DFT results

formula & symmetry & case & functional & remark & result \\
\hline
Ga$_{2}$Cu$_{2}$SeTe$_{3}$ & C2, No. 5 & point defect $\mathrm{Hg_{Ga}}$, substituted fraction x = 1/8 & r2SCAN+SOC & - & calculated width of the largest electronic gap close to E$_{F}$ 0.413 eV; calculated E$_{LUMO}$ − E$_{HOMO}$ 0.000 eV \\
In$_{2}$Co$_{3}$O$_{8}$ & C2/m, No. 12 & neutral point defect $\mathrm{In_{i}}$, 26-atom supercell & N12 & doubtful: a label or description may not fit the structure that was computed & near-Fermi-level density of states (DOS, window half-width ≈ 0.4 eV) 0.410 states/eV per atom; near-E$_{F}$ spin polarization -14.49 %; total magnetic moment per cell 0.994 μB; largest single-site spin moment (m$_{max}$) 0.801 μB \\
TaTi$_{3}$C$_{2}$ & R$\bar{3}$m, No. 166 & point defect $\mathrm{B_{C}}$ (next to 6 Ti), substituted fraction x = 1/8 & SOGGA & - & near-Fermi-level density of states (DOS, window half-width ≈ 0.4 eV) 0.661 states/eV per atom \\
Sn$_{2}$Ti$_{2}$SSe$_{7}$ & Cm, No. 8 & 2D sheet, 1 monolayer & r2SCAN & doubtful: it includes the strain energy of another functional's geometry & formation energy per atom -0.80 eV atom⁻¹ \\
Zn$_{4}$HgS$_{2}$Te$_{3}$ & Cm, No. 8 & neutral point defect $\mathrm{V_{S}}$ (next to 4 Zn), 30-atom simulation cell, with respect to the elemental phases & PET-MAD-S 1.6+D3(BJ) (machine-learned potential) & - & formation energy E$_{f}$ 4.11 eV \\
antifluorite Mg2Ge & Fm-3m & (111) surface, 7.4 Å film & r2SCAN & - & E$_{vac}$ − E$_{CBM}$ 2.41 eV \\
Pd4AuCu & P4/mmm & (110) surface, 11.7 Å film & HSEsol & doubtful: it includes the strain energy of another functional's geometry & surface energy per unit area 1.71 J m⁻² \\
iridium sesquisulfide (Ir$_{2}$S$_{3}$) & Pbcn, No. 60 & (010) surface, t$_{film}$ = 12.0 Å & N12-SX & - & calculated min. direct gap 0.968 eV \\
TiAu4 & C2/m & Ru substituting for Ti, 1 in 6 & PBEsol & doubtful: two programs disagree under PBEsol & near-Fermi-level density of states (DOS, window half-width ≈ 0.4 eV) 0.629 states/eV per atom; total magnetic moment per cell 2.732 μB; largest single-site spin moment (m$_{max}$) 1.515 μB \\
Cs2Y2S3Te & P3m1 & neutral Y vacancy (next to 6 S), 32-atom cell & vdW-DF2 & doubtful: the moment doesn't fit the electron count, so bands are partly filled on this k-mesh & total magnetic moment per cell 2.171 μB; largest single-site spin moment (m$_{max}$) 0.525 μB \\
orthorhombic CuSrO$_{2}$ & - & point defect $\mathrm{Ru_{Cu}}$, substituted fraction x = 1/8 & BEEF-vdW & - & near-Fermi-level density of states (DOS, window half-width ≈ 0.4 eV) 0.254 states/eV per atom; largest single-site spin moment (m$_{max}$) 2.091 μB \\
Cu$_{3}$Au & P6$_{3}$/mmc, No. 194 & point defect $\mathrm{Li_{Cu}}$, substituted fraction x = 1/18 & N12 & doubtful: it includes the strain energy of another functional's geometry & substitution energy E$_{sub}$ -0.38 eV \\
Co$_{5}$Fe(10$\bar{1}$0) & P$\bar{6}$2m, No. 189 & t$_{film}$ = 11.1 Å & HSE06 & doubtful: the cells may be in different spin or electronic states, so their differences needn't come from the stated change & near-Fermi-level density of states (DOS, window half-width ≈ 0.2 eV) 0.226 states/eV per atom; near-E$_{F}$ spin polarization 3.78 %; largest single-site spin moment (m$_{max}$) 3.189 μB \\
Ti$_{4}$CP$_{2}$N & P$\bar{3}$m1, No. 164 & point defect $\mathrm{S_{P}}$, substituted fraction x = 1/8 & mBEEF & doubtful: it includes the strain energy of another functional's geometry & substitution energy E$_{sub}$ -0.94 eV \\
NbZrCGe & P$\bar{3}$m1, No. 164 & - & PBEsol & - & near-Fermi-level density of states (DOS, window half-width ≈ 0.4 eV) 0.386 states/eV per atom \\
Hf$_{3}$Si(111) & Pm$\bar{3}$m, No. 221 & t$_{film}$ = 9.7 Å & r2SCAN & - & mean distance to the closest neighbouring atom 2.940 Å; separation of the film's two opposite outermost atomic planes 7.297 Å; shortest nearest-neighbor distance 2.907 Å \\